Within HSE06 on r²SCAN+rVV10 geometries, a slab model of the orthorhombic Pca21 Hf<sub>0.5</sub>Zr<sub>0.5</sub>O<sub>2</sub> (100) surface (free-standing, 6 cation layers) (polar axis: c, ordering: alternate Hf and Zr planes, adsorbate loading per face: 2 HF per 26 Å²) (remark: not checked against measurements; the bare film is only metastable) is found to have an integral adsorption energy per HF, starting from the uncovered film (negative for exothermic uptake) of -1.795 eV.
a slab model of the orthorhombic Pca21 HfO<sub>2</sub> (101) surface (free-standing, 8 cation layers) (1 O²⁻ relocated to the positive face from the negative face for every 73 Å², 1 by 2 surface cell, polar direction parallel to c) was studied in r²SCAN+rVV10 (remark: not checked against measurements; the bare film is only metastable), where its formation energy per surface charge pair, referenced to the bare film (negative values are favorable) equals -1.831 eV and its IP − IP_bare (each from the bulk valence band edge and averaged over both faces) equals 0.09 eV.